{"formula": "Ca₈Fe₈La₈O₄₈RuSn₇", "sg": "P1, #1", "xc": "HSEsol", "remark": "the magnetic order is undecided", "highest magnetic moment on any atom [Bohr magnetons]": 4.02, "saturation magnetic polarisation Js [T]": 0.02, "magnetic energy difference ΔE = E_other − EFM (lowest-energy other order) [meV per magnetic atom]": -16}
{"formula": "Co₈Ga₃Mn₄Si", "sg": "Pm3̄m, #221", "xc": "DFT-r2SCAN", "crystallographic density Dx [g/cm³]": 8.55, "signed distance to the hull of all other phases (positive above) [meV/atom]": -3, "energy of cohesion [eV/atom]": 4.29, "density of states at the Fermi energy [per eV per atom]": 0.47}
{"formula": "HfNb2C2", "sg": "Immm", "xc": "DFT-r2SCAN", "crystallographic density Dx [g/cm³]": 9.29, "signed distance to the hull of all other phases (positive above) [meV/atom]": 44, "energy of cohesion [eV/atom]": 7.64, "density of states at the Fermi energy [per eV per atom]": 0.27}
{"formula": "AlCaGaSe₄", "sg": "P4/nbm, #125", "xc": "r²SCAN+rVV10", "B0 [GPa]": 40}
{"formula": "(CS2)(S12)", "sg": "R-3m", "case": "(10-11) surface", "xc": "r²SCAN+rVV10", "γ_surf [J m⁻²]": 0.14}
{"formula": "CrTaO₄ (chromium tantalate)", "sg": "I4₁md, #109", "xc": "r²SCAN+U", "crystallographic density Dx [g/cm³]": 7.54, "signed distance to the hull of all other phases (positive above) [meV/atom]": -21}
{"formula": "Al₃Co₂Fe₃", "sg": "R3m, #160", "xc": "DFT-r2SCAN", "highest magnetic moment on any atom [Bohr magnetons]": 2.89, "saturation magnetic polarisation Js [T]": 0.00, "spin polarization ratio at the Fermi energy (absolute value) [%]": 0.00, "magnetic energy difference ΔE = E_other − EFM (lowest-energy other order) [meV per magnetic atom]": -28}
{"formula": "AlGd₃O₆", "sg": "Cmc2₁, #36", "case": "(110) face", "xc": "HSE06, as a correction to r²SCAN", "electron affinity χ calculated with HSE06 [eV]": 0.16, "HSE06 ionisation potential (IP) [eV]": 5.97}
{"formula": "Co₂Fe₈Ga", "sg": "C2/m, #12", "case": "(403̄) face", "xc": "DFT-r2SCAN", "electron work function [eV]": 4.82}
{"formula": "AlCHf₂ MAX phase", "sg": "P6₃/mmc, #194", "case": "(0001) face", "xc": "RPBE", "non-dissociative CO adsorption energy with the RPBE functional [eV]": -2.46}
{"formula": "Ni₄Sb₁₂Sn", "sg": "Im3̄, #204", "xc": "r²SCAN+rVV10", "cell volume per atom [Å³ per atom]": 23.0}
{"formula": "Cl₄MnNa", "sg": "C2/c, #15", "xc": "r²SCAN+rVV10", "elastic shear modulus [GPa]": 10, "E [GPa]": 25}
{"formula": "La₂Rh₄Sb₃Sn", "sg": "P4̄m2, #115", "xc": "DFT-r2SCAN", "B0 [GPa]": 123}
{"formula": "NiU", "sg": "I2₁3, #199", "xc": "DFT-r2SCAN", "B0 [GPa]": 184}
{"formula": "O₄SnZr", "sg": "P2/c, #13", "case": "(101̄) face", "xc": "DFT-r2SCAN", "IE (semilocal DFT) [eV]": 6.87, "semilocal EA [eV]": 2.72}
{"formula": "InPt₂Y", "sg": "P6₃/mmc, #194", "case": "(101̄0) face", "xc": "DFT-r2SCAN", "γ_surf [J m⁻²]": 1.38}
{"formula": "hexagonal La2O2S", "sg": "P-3m1", "xc": "DFT-r2SCAN", "crystallographic density Dx [g/cm³]": 5.72, "signed distance to the hull of all other phases (positive above) [meV/atom]": -120, "energy of cohesion [eV/atom]": 6.76, "observed": "density 5.77 g/cm³"}
{"formula": "O₆SnSrTe", "sg": "P312, #149", "xc": "DFT-r2SCAN", "E_f(V_O) at the surface [eV]": 2.55}
{"formula": "B₂CeRu", "sg": "Pnma, #62", "xc": "DFT-r2SCAN", "B0 [GPa]": 190}
{"formula": "Gd2Co2Al", "sg": "Immm", "xc": "DFT-r2SCAN", "highest magnetic moment on any atom [Bohr magnetons]": 7.27, "saturation magnetic polarisation Js [T]": 1.58, "spin polarization ratio at the Fermi energy (absolute value) [%]": 31}
{"formula": "chalcopyrite BeSnAs2", "sg": "I-42d", "xc": "r²SCAN+rVV10", "B0 [GPa]": 70}
{"formula": "Cs₃F₅Mg", "sg": "I4/mcm, #140", "xc": "DFT-r2SCAN", "degree of elongation of the equilibrium particle shape": 1.11, "flatness of the equilibrium crystal shape": 1, "surface area fraction of the dominant form on the equilibrium crystal shape [%]": 37, "average surface energy of the equilibrium crystal shape [J m⁻²]": 0.27, "formation energy of a 5-nanometer particle [eV/atom]": -3.139, "Wulff shape sphericity Ψ": 0.94}
{"formula": "Mn3Fe", "sg": "Pmmm", "xc": "DFT-r2SCAN", "elastic shear modulus [GPa]": 55, "E [GPa]": 136}
{"formula": "AuTa₈", "sg": "I4/mmm, #139", "xc": "DFT-r2SCAN", "net magnetic moment μ [μ_B/atom]": 0.00}